Calculated properties

[PET-MAD-S 1.6 (machine-learned potential)] ZnHgSTe in P3m1: formation energy = -0.45 eV per atom
[PBE+D3(BJ)] InGaSTe, sheet, bilayer, 180° twist, S above a hollow site: calculated band gap = 0.95 eV
[rSCAN] Sn2Ge2SSeTe2 in No. 6, 2/2 superlattice (remark: doubtful: it includes the strain energy of another functional's geometry): formation energy = -0.19 eV per atom
[PBE+D3(BJ)] indium monotelluride, sheet, two monolayers in the same orientation, tellurium above tellurium: ionization energy = 5.18 eV